MgLa2CBi in P4/mmm, Cd substituting for Mg, 1 in 6 / GGA-PBEsol / average DOS within approximately ±0.4 eV of the Fermi level 0.462 states/eV per atom